* hydroxylated monoclinic HfO2(-111), with 2.3 terminal OH and 2.3 bridging OH per nm², reaction O-H* + Hf(OiPr)4 → O-Hf(OiPr)3* + iPrOH (first ligand exchange), 1.31 nm² cell: RPBE//r²SCAN+rVV10 (remark: not checked against measurements) adsorption energy before reaction (negative if bound) -0.19 eV, E$_{rxn}$ (separated products vs. separated reactants) -0.63 eV, energy of the adsorbed products relative to the separated reactants, before desorption 0.35 eV, desorption energy of the gaseous product -0.99 eV
* the reaction CH2OH* → CH2* + OH* on Ir(211): rev-vdW-DF2 transition-state C–O bond length for the bond being broken 2.15 angstrom, ν‡ (magnitude of the imaginary frequency, fixed slab) 256 1/cm, Bader charge on the adsorbate in the transition state (net) -0.31 e, ZPE correction to the forward barrier -0.11 eV
* parallel bilayer of BN in Ab Ab stacking, under 1 GPa of vertical compressive stress, atomic planes lettered upward, capitals mark anions: optB86b-vdW (remark: not checked against measurements; sensitive to the choice of valence shells) energy (enthalpy) relative to Ab Bc stacking 36.75 meV per unit cell, d$_{int}$ (distance between the layers' facing atomic planes) 3.447 angstrom
* amorphous Al$_2$O$_3$ with 7.2×10¹⁴ OH/cm², reaction O-H* + HfCl4 → O-HfCl3* + HCl at a full inhibitor layer of bis(dimethylamino)dimethylsilane (bound by SiMe2(NMe2)2 + H* → SiC4H12N* + C2H7N; 1.8 per nm²), A = 1.11 nm² per cell: r²SCAN+rVV10 (remark: not checked against measurements; one patch of a glass that a learned potential made; the separated products may be too high; the slab has a lower form) reaction energy including product desorption, relative to the separated reactants -0.19 eV
* threefold-coordinated Si atom with one dangling bond and three N neighbours, near the interface between Si$_3$N$_4$ and the polar faces of GaN, 1.0 Å into the amorphous Si3N4 from interface 2, the N face, (000-1), of GaN against Si3N4, total charge +1, reaction: Si-H + H on an anion → bare Si + H2: r²SCAN (remark: one path at one site in one model; the bonds that change differ from those named; not checked against measurements) E$_{initial}$ w.r.t. isolated dangling bond (q = 0) + H$_2$(g) + hole at the GaN VB edge -3.75 eV, saddle-point energy referenced to the lone neutral dangling bond, a free H$_2$ molecule and a hole at the GaN VBM -1.87 eV, relative energy of the final state (zero = isolated neutral dangling bond + H$_2$ gas + hole at E$_V$ of GaN) -2.24 eV
* α-quartz silica (P3$_2$21), V$_\text{Si}$-H$_\text{i}$ associate, charge -1, atom: O with 1 H at 1.07 Å and 1 Si at 1.58 Å, 1.1 Å from the defect: r²SCAN ground-state Bader charge of O -1.54 e, change in O Bader charge relative to the perfect crystal 0.08 e
* Mo(111): cyclo[C(CH$_2$CH$_3$)CH$_2$CH$_2$CHCHCH]* → cyclo[C(CH$_2$CH$_3$)CH$_2$CHCHCHCH]* + H*: r²SCAN+rVV10//rev-vdW-DF2 (remark: the same calculation in rev-vdW-DF2 missed its lab check) energy barrier for the surface reaction from the adsorbed initial state 0.31 eV, saddle-point energy with respect to the gaseous reactant -2.60 eV
* amorphous indium-gallium oxide (3:1 In:Ga), O atom (bonded to 3 In and 1 Ga; 3.58 Å from the defect) at interstitial H (charge +1; as a hydroxyl; nearest metals In at 2.8 Å, Ga at 2.9 Å, In at 2.9 Å, In at 3.1 Å and In at 3.1 Å): r²SCAN (remark: such values missed their lab check; a learned potential made the glass; includes a lasting rearrangement of the glass) ¹⁷O quadrupolar coupling constant C_Q -2.47 MHz, electric-field-gradient (EFG) asymmetry η 0.53
* Os$_2$LaSi$_2$ (I4/mmm), at the r2SCAN equilibrium geometry: HSE06 + Boltzmann transport with a constant mean free path (remark: not checked against measurements) transverse orbital magnetoresistance Δρ/ρ at Bλ = 100 T nm (averaged over three axes) 0.56 %, transverse orbital magnetoresistance Δρ/ρ at Bλ = 1000 T nm (averaged over three axes) 19 %, longitudinal orbital magnetoresistance Δρ/ρ at Bℓ = 100 T nm, averaged over three axes 0.15 %, longitudinal orbital magnetoresistance Δρ/ρ at Bℓ = 1000 T nm, averaged over three axes 3.3 %
* gas-phase reaction Ag(hfac)(NH3) → Ag(hfac) + NH3, hfac: hexafluoroacetylacetonato: PBE0-D3(BJ) initial-state Ag-N bond length for the ligand that is lost 2.179 angstrom, total Mayer-Wiberg bond order to the leaving ligand 0.33, relaxed force constant of the bond that breaks 94 N/m, Bader fragment charge of the leaving ligand before dissociation 0.17 e, bond snapping energy (electronic, unrelaxed fragments) 121 kJ mol⁻¹
* amorphous InGaZnO_x (In/Ga/Zn molar ratio 3/1/2), Zn atom (neighbours O at 1.99, 2.05, 2.05 and 2.14 Å; H at 1.82 Å; nearest metal In at 2.74 Å; 1.82 Å from the defect) at interstitial H (charge -1; as H on metal; nearest metals Zn at 1.8 Å, In at 1.9 Å, In at 2.8 Å, Zn at 3.1 Å and Ga at 3.3 Å): HSE06 ΔSCF on r²SCAN geometries (remark: not checked against measurements; a learned potential made the glass; usually not the lowest form at this charge; without the cell's charged background, about 0.2 eV higher per unit of positive charge) XPS chemical shift ΔE$_b$ of the Zn 2p level relative to its mean in the defect-free film -0.18 eV
* gas-phase reaction ZnMe(NC4H8) → ZnMe + NC4H8, NC4H8: pyrrolidino: CCSD(T)//PBE0-D3(BJ) (remark: not checked against measurements) bond dissociation enthalpy (BDE) at 298 K 305.2 kJ mol⁻¹
* reaction Al(Me-amd)(CH3)2* → Al(Me-amd)(CH3)* + CH3* on Al-terminated RuAl(100), Me-amd: N,N'-dimethylacetamidinate: harmonic transition-state theory on optB88-vdW//rev-vdW-DF2 (remark: the same calculation in rev-vdW-DF2 missed its lab check on barriers) base-10 logarithm of the forward reaction rate constant in s⁻¹ at 200 °C 6.1, base-10 logarithm of the forward reaction rate constant in s⁻¹ at 300 °C 7.8, base-10 logarithm of the forward reaction rate constant in s⁻¹ at 400 °C 9.1, log10 k$_b$ (s⁻¹ per site, unit coverages) at 300 °C 5.9, log10 of the reactive sticking coefficient at 300 °C 0.0
* amorphous In$_2$O$_3$, In atom (neighbours O at 2.05, 2.10, 2.13, 2.15 and 2.27 Å; nearest metal In at 3.15 Å; 4.4 Å from the defect) at an O vacancy (charge +1; the missing O was bonded to 3 In; nearest metals In at 1.9 Å, In at 2.0 Å, In at 2.9 Å, In at 3.6 Å and In at 3.7 Å): LAK on r²SCAN geometries (remark: a learned potential made the glass; it may ionize in a larger cell; this form is never the stable one in HSE06) integrated s spin density within the atom's PAW sphere 0.004 electrons, n$_p$↑ − n$_p$↓ within the atomic PAW sphere 0.003 electrons, local d spin magnetization in the PAW sphere 0.001 electrons
* pseudomorphic Ru film on Cu(111): GGA-PBEsol (remark: the same calculation in r2SCAN+rVV10 missed its lab check on wetting) formation energy per atom of monolayer 1 relative to the unstrained bulk metal (negative = wetting) 0.94 eV, layer-resolved formation energy per atom, ML 2, relative to unstrained bulk metal 0.23 eV, layer-resolved formation energy per atom, ML 3, relative to unstrained bulk metal 0.34 eV, surface energy change Δγ at 1 ML, with the film metal referenced to its bulk 2.73 J/m2, cohesive energy per atom of the first monolayer on the substrate, including film–substrate bonding, vs. free atoms (positive = bound) 6.83 eV, energy per film atom to move the first monolayer from on top of the substrate to just below its top layer -0.09 eV
* atomic Ti adsorbed on N/Ti-terminated TiN(100): RPBE//rev-vdW-DF2 (remark: the same calculation in rev-vdW-DF2 missed its lab check) formation energy with solid elemental Ti as reference 2.40 eV
* amorphous gallium-zinc oxide (5:1 Ga:Zn), Ga atom (bonded to 4 O at 1.82 to 1.86 Å) (the 3rd highest in coupling of 3 such), defect-free, melt-quenched sample 1: r²SCAN (remark: such values missed their lab check; a learned potential made the glass) ⁷¹Ga quadrupole coupling constant (C_Q) -8.0 MHz, electric-field-gradient (EFG) asymmetry η 0.70
* GB diffusion of Cu in fcc Au, Σ9 (221)[1$\bar{1}$0] symmetric tilt boundary: GGA-PBEsol (remark: the same calculation in r2SCAN missed its lab check; may depend on the cell's width) E$_m$^[11$\bar{4}$] (Cu interstitial/interstitialcy) 1.13 eV
* 3C-silicon carbide (F$\bar{4}$3m), Na$_\text{C}$, 1E20 defects/cm3 of charge +3, Na relaxes away from the ideal site, no phonon scattering by carriers, single-mode RTA, 300 K: HSE06 (partly with r²SCAN force constants) + T-matrix and Boltzmann transport (remark: the same calculation in r2SCAN missed its lab check on dopants that give free carriers; the defect's scattering is probably a little low; from a small supercell, whose images affect the defect strongly; rough, as an atom is too loosely held to be harmonic) phonon frequency f_50 at 50% of the accumulated κ$_{ph}$ 6.1 THz, phonon mean free path at 50% cumulative thermal conductivity 93 nm
* wurtzite GaN alloyed with Sc at 16.7% of the cation sites, (0001) film, -2% biaxial strain, one Ga$_{40}$Sc$_8$N$_{48}$ SQS: LDA (remark: not checked against measurements) lattice parameter a 3.144 angstrom, c-axis length 5.234 angstrom
* near-surface F out-diffusion in C54-TiSi$_2$(111) (Si-terminated), axes a < b < c, the most weakly bound atom of an adsorbed layer of 10.3 F atoms/nm² (7 per cell), with the others left on the surface, from its most stable site 2.15 to 4.3 Å deep to that up to 2.15 Å deep: r²SCAN+rVV10 + harmonic transition-state theory on rescaled rev-vdW-DF2 geometries and vibrations (remark: not checked against measurements; the clean surface is partly reconstructed; the layer reconstructs the surface, and other reconstructions may be lower; metastable, as a structure with a displaced host atom lies lower; the saddle leads to a state with a displaced host atom) base-10 logarithm of the rate constant in s⁻¹ at 200 °C 10.3, base-10 logarithm of the rate constant in s⁻¹ at 300 °C 10.7, base-10 logarithm of the rate constant in s⁻¹ at 400 °C 11.1
* a free-standing (0001) film of 7 cation layers cut from α (corundum, R-3c) Al2O3, indexed on a 4.8 × 4.8 × 13.0 Å cell, 2×2 cell, bare, doped with 1 Y for Al per 78 Å² cell, dopants in the middle layers: LDA on r²SCAN+rVV10 geometries (remark: not checked against measurements) solution energy (taking up bixbyite Y2O3 and giving off corundum) 2.264 eV per Y, vacuum-level step change abs(ΔE$_{vac}$(doped) − ΔE$_{vac}$(undoped)) 0.36 eV
* CrO⁺ + OH⁻ channel in the electron-impact ion-pair dissociation of gas-phase CrO(OH): PBE0-D3(BJ)//ωB97X-D3(BJ) (remark: not checked against measurements) minimum energy thermochemically required for the reaction at 0 K 11.04 eV
* gas-phase reaction e + NFCl$_2$ → NFCl + Cl⁺ + 2e: PBE0-D3(BJ)//ωB97X-D3(BJ) (remark: not checked against measurements) minimum energy thermochemically required for the reaction at 0 K 14.39 eV
* hcp Ru(0001) / I4/mmm Pt2Si(112) junction, bottom-up layer order, 15:4 surface-cell ratio, up to 1.9% applied strain, close-packed rows parallel: RPBE (remark: the same calculation in r2SCAN missed its lab check; an idealized interface) W$_{ad}$ of the Ru/Pt$_2$Si interface with Ru below 2.69 J/m2
* Ir adatom on a free-standing 1T-HfSe$_2$ monolayer containing a single top-layer Se vacancy: HSE06+rVV10 on r²SCAN+rVV10 geometries (remark: the same calculation in r2SCAN+rVV10 missed its lab check) E$_{ads}$ at the most favorable site, referenced to the isolated atom, positive for binding 6.90 eV, lowest-energy-site energy with respect to an adatom on the pristine monolayer -2.12 eV
* a-HfAl$_2$O$_5$, reaction Al-O + NH3 → Al-NH2 + H-O of one molecule with one Al-O bond, one bond selected for low E$_{TS}$, r = 1.8 Å, CN(attacked Al) = 4 O, CN(leaving O) = 3 Al, θ(Al–O–Al) = 120° and 131° relative to the bond: transition-state theory on r²SCAN+rVV10 (remark: not checked against measurements; a learned potential made the glass; other bonds change too; the search is unsure in glasses with a metal; includes a lasting rearrangement of the glass; no tunnelling or back reaction) log10 of the number of reactions per bond per second at 400 °C when equilibrated with the gas at 1 bar 0.0, log10 of the number of reactions per bond per second at 900 °C when equilibrated with the gas at 1 bar 2.0
* V_O+2H complex in a-GaZnO (Ga:Zn = 1:2): r²SCAN (remark: a learned potential made the glass; not checked against measurements; the RPA puts such levels lower in energy) standard deviation of the (+2/0) charge transition level over sites 0.28 eV, σ of ε(+2/0) over sites, after any downhill hop at each charge 0.25 eV
* As dangling bond (backed by one As, one Ga and one In) with added F near the interface of Al2O3 on As-terminated In0.5Ga0.5As(001), 1.3 Å from interface 2 on the In$_{0.5}$Ga$_{0.5}$As side, bottom As-terminated In$_{0.5}$Ga$_{0.5}$As(001) surface in contact with Al$_2$O$_3$: r²SCAN (remark: one site in one model; one charge is only metastable; a lower structure may be missing; the passivant doesn't stay bonded at the defect; the defect moves or rebonds away from this site; a nearby site is lower; a lower state of another sort isn't counted; the same calculation in HSE06 missed its lab check) 0/-1 CTL relative to the In$_{0.5}$Ga$_{0.5}$As VBM -0.57 eV
* short-circuited Ir(001)/BaTiO$_3$(001)/Ir(001) capacitor with a tetragonal P4mm film, 16 cation planes thick, ending in TiO2 below and BaO above, fcc Ir strained to fit the film, abrupt single-domain model: PBEsol on r²SCAN+rVV10 geometries (remark: not checked against measurements; carriers spilled into the film in r2SCAN+rVV10, so barriers and fields reflect a pinned band edge, not the interface; such voltages were far off in lab checks, mostly with the wrong sign) built-in bias V$_{bi}$ (TE minus BE electron barrier, D = 0) 0.28 V
* germanium, migration of the titanium interstitial, path: the lowest for long-range travel, charge +1: r²SCAN (remark: this method missed its lab check) lowest principal value of the migration dipole tensor, P$_{saddle}$ − ⟨P$_{ground}$⟩ with the ground state averaged over its orientations (positive when it dilates the lattice) 2.5 eV, middle principal value of the elastic dipole difference between the transition state and the orientational average of the ground state, positive for expansion 5.2 eV, largest principal value of the saddle-point elastic dipole tensor relative to the orientationally averaged ground-state dipole tensor (positive for lattice expansion) 7.1 eV
* a-Al$_2$SiO$_5$, one triplet O2 molecule, lowest-energy interstitial site of one cell, centre 2.49 Å from the nearest pristine host atom, shortest contact with the host O···Al 2.22 Å, static configuration: r²SCAN+rVV10 (remark: a learned potential made the glass; the search can miss sites where the gas takes an electron or reacts) atoms-in-molecules (AIM) net molecular charge -0.10 e, fraction of the free-molecule spin retained on the molecule 0.95, intramolecular bond distance 1.226 angstrom, greatest distance moved by any atom of the glass 0.30 angstrom, strain energy stored in the glass 0.15 eV